Calculated properties

When a 5-atom Co cluster on bare WC(0001), ending in W (lowest form found, unreacted with the surface) is calculated with RPBE (remark: the same calculation in r2SCAN+rVV10 missed its lab check), the binding energy per atom against isolated adatoms (positive if bound) is 0.15 eV, the energy to detach one atom as an isolated adatom is 0.46 eV, the energy per atom relative to the bulk metal is 0.23 eV, the binding energy per atom against free atoms (positive if bound) is 4.12 eV and the energy to split into adsorbed clusters of 3 and 2 atoms is 0.52 eV.
When Pt_4 on bare β-Mo2N-type tetragonal W2N(001) (lowest total energy among the structures sampled, no cluster-surface reaction) is calculated with r2SCAN+rVV10 (remark: this method missed its lab check; rests on an intact structure that is metastable against reacting with the surface; the slab's magnetism may be an artefact; the surface is metastable, as it has a lower form), the binding energy per atom against isolated adatoms (positive if bound) is -0.16 eV, the energy to detach one atom as an isolated adatom is 0.20 eV, the energy per atom relative to the bulk metal is -0.32 eV, the binding energy per atom against free atoms (positive if bound) is 6.43 eV and the energy to split into adsorbed clusters of 2 and 2 atoms is 2.03 eV.
When a 6-atom Ag cluster on Ru(0001) (lowest form found, unreacted with the surface) is calculated with r2SCAN+rVV10 (remark: this method missed its lab check; the program warned about an electronic state), the binding energy per atom against isolated adatoms (positive if bound) is 0.20 eV, the energy to detach one atom as an isolated adatom is 0.31 eV, the energy per atom relative to the bulk metal is -0.04 eV, the binding energy per atom against free atoms (positive if bound) is 3.21 eV, the energy to split into adsorbed clusters of 4 and 2 atoms is 0.48 eV and the energy to split into adsorbed clusters of 3 and 3 atoms is 0.46 eV.
We ran DFT-PBEsol on a supported Mn_6 cluster on a single layer of WSe2 (lowest total energy among the structures sampled, no cluster-surface reaction) (remark: the same calculation in r2SCAN+rVV10 missed its lab check) and found that its binding energy per atom against isolated adatoms (positive if bound) is 1.37 eV, its energy to detach one atom as an isolated adatom is 1.59 eV, its binding energy per atom against free atoms (positive if bound) is 2.17 eV, its energy to split into adsorbed clusters of 4 and 2 atoms is 2.73 eV and its energy to split into adsorbed clusters of 3 and 3 atoms is 2.59 eV.
We ran RPBE on a 4-atom Ir cluster on TiN(111), with a full layer of O in the places of the next N, and H on one O in three (lowest form found, unreacted with the surface) (remark: the same calculation in r2SCAN+rVV10 missed its lab check; a larger cell may hold a lower, longer shape; rests on an intact structure that is metastable against reacting with the surface; an idealized termination) and found that its binding energy per atom against isolated adatoms (positive if bound) is 2.86 eV, its energy to detach one atom as an isolated adatom is 4.31 eV, its energy per atom relative to the bulk metal is 2.92 eV and its binding energy per atom against free atoms (positive if bound) is 3.61 eV.
When a 2-atom Cu cluster on bare Ge(100), with buckled dimers (p(2×2)) (lowest form found, unreacted with the surface) is calculated with DFT-PBEsol (remark: the same calculation in r2SCAN+rVV10 missed its lab check; an atom lies within the surface), the binding energy per atom against isolated adatoms (positive if bound) is 0.31 eV, the energy to detach one atom as an isolated adatom is 0.63 eV, the energy per atom relative to the bulk metal is 0.54 eV and the binding energy per atom against free atoms (positive if bound) is 3.54 eV.
We ran DFT-PBEsol on a 3-atom Cu cluster on bare RuAl(110) (lowest form found, unreacted with the surface) (remark: the same calculation in r2SCAN+rVV10 missed its lab check) and found that its binding energy per atom against isolated adatoms (positive if bound) is 0.20 eV, its energy to detach one atom as an isolated adatom is 0.33 eV, its energy per atom relative to the bulk metal is 0.37 eV and its binding energy per atom against free atoms (positive if bound) is 3.71 eV.
When Bi3/Mo(110) (lowest total energy among the structures sampled, no cluster-surface reaction) is calculated with DFT-PBEsol (remark: the same calculation in r2SCAN+rVV10 missed its lab check), the binding energy per atom against isolated adatoms (positive if bound) is -0.08 eV, the energy to detach one atom as an isolated adatom is -0.16 eV and the binding energy per atom against free atoms (positive if bound) is 4.56 eV.
We ran DFT-PBEsol on the TaC(100)-supported Au_4 cluster (bare support) (lowest total energy among the structures sampled, no cluster-surface reaction) (remark: the same calculation in r2SCAN+rVV10 missed its lab check; a larger cell may hold a lower, longer shape) and found that its binding energy per atom against isolated adatoms (positive if bound) is 0.32 eV, its energy to detach one atom as an isolated adatom is 0.55 eV, its energy per atom relative to the bulk metal is 0.59 eV, its binding energy per atom against free atoms (positive if bound) is 3.14 eV and its energy to split into adsorbed clusters of 2 and 2 atoms is 0.87 eV.
When Au_3 on the (101) surface of α-cristobalite SiO2 bearing 4.9 F atoms per nm² (lowest total energy among the structures sampled, no cluster-surface reaction) is calculated with rev-vdW-DF2 (remark: the same calculation in r2SCAN+rVV10 missed its lab check), the binding energy per atom against isolated adatoms (positive if bound) is 1.21 eV, the energy to detach one atom as an isolated adatom is 1.20 eV, the energy per atom relative to the bulk metal is 1.97 eV and the binding energy per atom against free atoms (positive if bound) is 1.40 eV.
When a 3-atom Ti cluster on bare MgO(100) (lowest form found, unreacted with the surface) is calculated with DFT-PBEsol (remark: the same calculation in r2SCAN+rVV10 missed its lab check), the binding energy per atom against isolated adatoms (positive if bound) is 1.38 eV, the energy to detach one atom as an isolated adatom is 2.05 eV, the energy per atom relative to the bulk metal is 2.52 eV and the binding energy per atom against free atoms (positive if bound) is 3.30 eV.
We ran HSE06+D3(BJ)//r2SCAN+rVV10 on a 4-atom Pt nanocluster on the clean (10-10) face of wurtzite-type ZnO (lowest total energy among the structures sampled, no cluster-surface reaction) (remark: the same calculation in r2SCAN+rVV10 missed its lab check; rests on an intact structure that is metastable against reacting with the surface) and found that its binding energy per atom against isolated adatoms (positive if bound) is 1.11 eV, its binding energy per atom against free atoms (positive if bound) is 3.88 eV and its energy to split into adsorbed clusters of 2 and 2 atoms is 2.42 eV.
We ran rev-vdW-DF2 on Cu_2/H:Si(100)-(2×1), each dimer atom singly H-capped (lowest total energy among the structures sampled, no cluster-surface reaction) (remark: the same calculation in r2SCAN+rVV10 missed its lab check; an atom lies within the surface; includes the cost of raising sunken adatoms to the surface) and found that its binding energy per atom against isolated adatoms (positive if bound) is 0.41 eV and its energy to detach one atom as an isolated adatom is 0.81 eV.
When a cluster of 6 Cu atoms on the bare (0001) surface of α-Al2O3 (lowest total energy among the structures sampled, no cluster-surface reaction) is calculated with rev-vdW-DF2 (remark: the same calculation in r2SCAN+rVV10 missed its lab check; the flat form isn't level), the binding energy per atom against isolated adatoms (positive if bound) is 1.51 eV, the energy to detach one atom as an isolated adatom is 2.44 eV, the energy per atom relative to the bulk metal is 1.03 eV, the binding energy per atom against free atoms (positive if bound) is 2.57 eV, the energy to split into adsorbed clusters of 4 and 2 atoms is 1.89 eV and the energy to split into adsorbed clusters of 3 and 3 atoms is 2.56 eV.
When Pt2/Cu(111) (lowest total energy among the structures sampled, no cluster-surface reaction) is calculated with RPBE (remark: the same calculation in r2SCAN+rVV10 missed its lab check), the binding energy per atom against isolated adatoms (positive if bound) is 0.18 eV, the energy to detach one atom as an isolated adatom is 0.35 eV, the energy per atom relative to the bulk metal is 0.82 eV and the binding energy per atom against free atoms (positive if bound) is 4.01 eV.
When a 3-atom Mn cluster on bare cubic TaN(100), distorted (lowest form found, unreacted with the surface) is calculated with r2SCAN+rVV10 (remark: this method missed its lab check; a much lower form may have been missed; rests on an intact structure that is metastable against reacting with the surface; the slab's magnetism may be an artefact; a soft, vacancy-free slab, unlike the real crystal), the binding energy per atom against isolated adatoms (positive if bound) is 0.60 eV, the energy to detach one atom as an isolated adatom is 0.89 eV and the binding energy per atom against free atoms (positive if bound) is 2.72 eV.